DFT results

| formula | symmetry | case | method | separation between the conduction band edge and the lowest unoccupied d state (G0W0+SOC, r2SCAN+U starting point) [eV] |
|---|---|---|---|---|
| ferberite (WFeO4) | - | start: r²SCAN+U | spin-polarised G0W0@r²SCAN+U (with r²SCAN+U's spin-orbit coupling added) | 0.00 |
| rhombohedral Ni4SrO8 | R-3m | start: r²SCAN+U | spin-polarised G0W0@r²SCAN+U (with r²SCAN+U's spin-orbit coupling added) | 0.00 |